Task: estimate the HSE06 hybrid DFT result for the complex formed by a Mg substitutional on Al and a Mg substitutional on Al in wurtzite aluminium nitride (space group P6_3mc) (charge +1, spin 3/2, about C1 symmetry, nucleus: N with 2 Al at 1.87 to 1.88 Å and 2 Mg at 2.05 to 2.09 Å, with the most spin).
Answer: smallest-magnitude principal value of the ¹⁴N hyperfine tensor -5.45 MHz, intermediate-magnitude principal value of the ¹⁴N hyperfine tensor -5.84 MHz, largest-magnitude principal value of the ¹⁴N hyperfine tensor 25.1 MHz and part of the ¹⁴N hyperfine constant a_iso due to core-electron spin polarization -10.7 MHz

Task: estimate the HSE06 hybrid DFT result for the complex formed by a Li substitutional on Ga and an O substitutional on N in alpha-gallium mononitride (charge 0, spin 1/2, about Cs symmetry, nucleus: N with 3 Ga at 1.94 Å, with the most spin).
Answer: smallest-magnitude principal value of the ¹⁴N hyperfine tensor -7.55 MHz, intermediate-magnitude principal value of the ¹⁴N hyperfine tensor -7.55 MHz, largest-magnitude principal value of the ¹⁴N hyperfine tensor 101 MHz and part of the ¹⁴N hyperfine constant a_iso due to core-electron spin polarization -36.7 MHz